According to rev-vdW-DF2, ring fragment cyclo[CH(SiH)CHCHCHCH] adsorbed on the Si-terminated Mo5Si3(110) facet has a net Bader charge on the adsorbate of -1.06 e, a work function change on adsorption (one adsorbate per 1.01 nm²) of -0.55 eV and a highest harmonic wavenumber of the adsorbate of 3096 cm-1. According to rev-vdW-DF2, cyclo[C(CH2CH3)(SiH2)CHCHCHCH] adsorbed on Co/Si-terminated CoSi2(110) has a net Bader charge on the adsorbate of -1.05 e, a work function change on adsorption (one adsorbate per 1.21 nm²) of -0.67 eV and a highest harmonic wavenumber of the adsorbate of 3091 cm-1. At the rev-vdW-DF2 level, TaH3(NH3)Cp2 adsorbed on N-terminated ε-TaN(10-11) (remark: an adsorbate's ring lies on the surface, and has nearly left its metal; some starts fell apart, so it may be short-lived) shows a net Bader charge on the adsorbate of -0.67 e, a work function change on adsorption (one adsorbate per 1.96 nm²) of -0.71 eV and a highest harmonic wavenumber of the adsorbate of 3440 cm-1. At the r2SCAN+rVV10 level, ZnEt2 adsorbed on GaN(10-10), with one NH2 on each top Ga and one H on each top N (coverage 1.01 per nm², intact) shows a net Bader charge on the adsorbate of -0.14 e and a vacuum level shift on adsorption of 1.07 eV. According to rev-vdW-DF2, AlCl2 on Al/Co-terminated CoAl(110) in the presence of preadsorbed phosphorus (5.5 × 10¹⁴ atoms/cm²) (surface cell area 0.91 nm²) (remark: the program warned about an electronic state) has a net Bader charge on the adsorbate of 0.48 e, a work function change on adsorption of 0.36 eV and a highest harmonic wavenumber of the adsorbate of 499 cm-1. At the rev-vdW-DF2 level, Al(C2H5)3 adsorbed on the C2H5-precovered (3.9 nm⁻²), Al/Ir-terminated IrAl(110) surface (surface cell area 1.02 nm²) (remark: an adsorbed state may be short-lived; it may split as it lands) shows a net Bader charge on the adsorbate of 0.07 e, a work function change on adsorption of 0.30 eV and a highest harmonic wavenumber of the adsorbate of 2983 cm-1. According to rev-vdW-DF2, HCOO adsorbed on Ir(211) precovered with 1.6 hfac per nm² (1.82 nm² cell, hfac: hexafluoroacetylacetonate) has a net Bader charge on the adsorbate of -0.46 e, a work function change on adsorption of -0.25 eV and a highest harmonic wavenumber of the adsorbate of 2999 cm-1. At the rev-vdW-DF2 level, CH3CHI adsorbed on the Rh(111) surface precovered with 6.0 × 10^14 Cl atoms/cm² (surface cell area 1.01 nm²) shows a net Bader charge on the adsorbate of 0.14 e, a work function change on adsorption of -0.29 eV and a highest harmonic wavenumber of the adsorbate of 3019 cm-1. At the rev-vdW-DF2 level, Co(tmeda)Cl2 adsorbed on Co/Si-terminated CoSi(100) precovered with 5.1 CH3 per nm² (1.56 nm² cell, tmeda: tetramethylethylenediamine) shows a net Bader charge on the adsorbate of -0.55 e, a work function change on adsorption of -0.10 eV and a highest harmonic wavenumber of the adsorbate of 3065 cm-1. At the r2SCAN+rVV10 level, Si2H6 on the fully Si–CH3 terminated Si(111) surface (adsorbed as the whole molecule, 0.87 per square nanometre) (remark: some Bader basins are ill defined) shows a net Bader charge on the adsorbate of 0.00 e. According to r2SCAN+rVV10, acetic acid adsorbed on bare amorphous Al2O3 (adsorbed as the whole molecule, 0.90 per square nanometre) (remark: one small patch, and a learned potential made the glass; at best metastable, as a reacted form is lower in r2SCAN+rVV10) has a net Bader charge on the adsorbate of -0.06 e and a vacuum level shift on adsorption of -0.84 eV. According to rev-vdW-DF2, CH3CH(CH3)N* on Al-terminated Ni2Al3(10-11) has a net Bader charge on the adsorbate of -1.69 e, a work function change on adsorption (one adsorbate per 1.21 nm²) of -0.33 eV and a highest harmonic wavenumber of the adsorbate of 3007 cm-1. According to rev-vdW-DF2, Al(CH3)2Cl on Al/Ni-terminated NiAl(110) with 1.2 iPr-amd nm⁻² preadsorbed (1.64 nm² cell, iPr-amd: N,N'-diisopropylacetamidinate) has a net Bader charge on the adsorbate of -0.24 e, a work function change on adsorption of 0.28 eV and a highest harmonic wavenumber of the adsorbate of 3020 cm-1. According to rev-vdW-DF2, the CH(SiI)CHCHCHCH ring adsorbed on the silicon-terminated (210) face of HfSi (axes ordered b < c < a) (remark: some starts fell apart, so it may be short-lived) has a net Bader charge on the adsorbate of -0.62 e, a work function change on adsorption (one adsorbate per 1.07 nm²) of -0.20 eV and a highest harmonic wavenumber of the adsorbate of 3136 cm-1. At the rev-vdW-DF2 level, single N atom adsorbed on Mo(110) with 1.7 preadsorbed C6H5CH2CH3 per nm² (1.75 nm² cell, PhEt: ethylbenzene) (remark: the search may have missed a lower arrangement of the layer) shows a net Bader charge on the adsorbate of -1.24 e, a work function change on adsorption of 0.04 eV and a highest harmonic wavenumber of the adsorbate of 547 cm-1. At the rev-vdW-DF2 level, Cu(CH3N(CH2)CH2CH(CH3)O) adsorbed on Al/Cu-terminated θ-CuAl2(101) (remark: the surface itself rearranges) shows a net Bader charge on the adsorbate of -2.14 e, a work function change on adsorption (one adsorbate per 1.41 nm²) of -0.97 eV and a highest harmonic wavenumber of the adsorbate of 3030 cm-1. At the rev-vdW-DF2 level, SiH3 on Ni/Si-terminated NiSi(111) in the presence of preadsorbed chlorine (6.9 × 10¹⁴ atoms/cm²) (surface cell area 1.16 nm²) shows a net Bader charge on the adsorbate of 0.19 e, a work function change on adsorption of -0.19 eV and a highest harmonic wavenumber of the adsorbate of 2197 cm-1. According to rev-vdW-DF2, SiH2* on Si-terminated IrSi(011) (b < a < c) at a preadsorbed Si coverage of 15.3 nm⁻² (surface cell area 1.57 nm²) (remark: the surface itself rearranges; the layer is metastable) has a net Bader charge on the adsorbate of 0.12 e, a work function change on adsorption of -0.15 eV and a highest harmonic wavenumber of the adsorbate of 2135 cm-1. At the rev-vdW-DF2 level, cyclo[CH2CH2CH2CHCHCH]/MoSi2(10-11) (hexagonal, Si termination) shows a net Bader charge on the adsorbate of -0.53 e, a work function change on adsorption (one adsorbate per 1.07 nm²) of -0.64 eV and a highest harmonic wavenumber of the adsorbate of 3057 cm-1. At the rev-vdW-DF2 level, adsorbed Ru(CO)4 on the mixed Ru/Si-terminated (110) surface of CsCl-type RuSi with a precoverage of 5.1 Cl atoms per nm² (surface cell area 0.97 nm²) (remark: the layer rearranges into a higher form than its reference, and a lower one may exist) shows a net Bader charge on the adsorbate of -0.32 e, a work function change on adsorption of 0.45 eV and a highest harmonic wavenumber of the adsorbate of 2043 cm-1. According to r2SCAN+rVV10, adsorption of N2O on fluorinated anatase TiO2(101) bearing 5.2 terminal and 5.2 bridging F per nm² (adsorbed as the whole molecule, 0.86 per square nanometre) has a net Bader charge on the adsorbate of 0.00 e and a vacuum level shift on adsorption of -0.02 eV. At the rev-vdW-DF2 level, Zr(CH3CH(CH2)CH3)CpCl2 adsorbed on Al-terminated D023-ZrAl3(110) shows a net Bader charge on the adsorbate of -1.25 e, a work function change on adsorption (one adsorbate per 2.45 nm²) of -0.33 eV and a highest harmonic wavenumber of the adsorbate of 3173 cm-1. According to rev-vdW-DF2, Me-amd adsorbed on Ru(10-15) precovered with 3.0 O per nm² (1.35 nm² cell, Me-amd: N,N'-dimethylacetamidinate) has a net Bader charge on the adsorbate of -0.25 e, a work function change on adsorption of -0.85 eV and a highest harmonic wavenumber of the adsorbate of 3055 cm-1. According to r2SCAN+rVV10, H2 adsorbed on hydroxylated monoclinic HfO2(001) with 7.6 × 10¹⁴ bridging OH per cm² (adsorbed as the whole molecule, 0.95 per square nanometre) has a net Bader charge on the adsorbate of 0.00 e and a vacuum level shift on adsorption of -0.05 eV. According to r2SCAN+rVV10, N2 adsorbed on bare wurtzite-phase ZnO(10-10) (adsorbed as the whole molecule, 0.75 per square nanometre) has a net Bader charge on the adsorbate of 0.01 e and a vacuum level shift on adsorption of -0.22 eV. At the r2SCAN+rVV10 level, adsorbed BCl3 on a hydroxylated monoclinic ZrO2(-111) slab with 2.3 terminal OH, 2.3 bridging OH and 2.3 H2O per square nanometre (adsorbed as the whole molecule, 0.75 per square nanometre) (remark: a bond of the surface opens) shows a net Bader charge on the adsorbate of 0.03 e and a vacuum level shift on adsorption of 0.41 eV. According to r2SCAN+rVV10, atomic N adsorbed on amorphous Si2N2O with 1.7 NH2, 3.4 OH and 3.4 NH per nm² (coverage 0.85 per nm²) (remark: one small patch, and a learned potential made the glass; the surface is metastable, as it has a lower form; a bond of the surface opens) has a net Bader charge on the adsorbate of -0.94 e, a vacuum level shift on adsorption of 0.14 eV and a magnitude of the adsorbate's Hirshfeld spin moment of 0.57 μB. At the r2SCAN+rVV10 level, AcOH/Ni(100) (clean surface) (adsorbed as the whole molecule, 1.04 per square nanometre) shows a net Bader charge on the adsorbate of -0.61 e, a work function change on adsorption of -0.59 eV and a magnitude of the adsorbate's Hirshfeld spin moment of 0.05 μB. At the rev-vdW-DF2 level, SiH2Cl adsorbed on Si-terminated MnP-type RhSi(011) (axes b < a < c) precovered with 4.4 PF3 per nm² (surface cell area 1.58 nm²) shows a net Bader charge on the adsorbate of 0.11 e, a work function change on adsorption of -0.08 eV and a highest harmonic wavenumber of the adsorbate of 2211 cm-1. At the rev-vdW-DF2 level, CH3CH2CH2CH2 adsorbed on Al/Cu-terminated η2-CuAl(001) (axes b < c < a) shows a net Bader charge on the adsorbate of -0.74 e, a work function change on adsorption (one adsorbate per 1.23 nm²) of -0.04 eV and a highest harmonic wavenumber of the adsorbate of 3007 cm-1. According to r2SCAN+rVV10, clean beta-phase Si3N4(10-10) substrate after NH2 adsorption (adsorbed as the whole molecule, 0.76 per square nanometre) (remark: a bond of the surface opens) has a net Bader charge on the adsorbate of -0.78 e, a vacuum level shift on adsorption of -0.71 eV and a magnitude of the adsorbate's Hirshfeld spin moment of 0.00 μB. At the rev-vdW-DF2 level, H2 adsorbate on the Si-terminated (011) surface of PtSi (axis setting b < a < c) precovered with 6.3 Cl atoms per nm² (surface cell area 1.58 nm²) shows a net Bader charge on the adsorbate of 0.00 e, a work function change on adsorption of 0.00 eV and a highest harmonic wavenumber of the adsorbate of 4288 cm-1.